Simulation summary

At the DFT-HSE06 level, RbPrSe4 (space group P4/nbm) (remark: 4f levels left out) shows a computed VBM–CBM gap of 1.36 eV.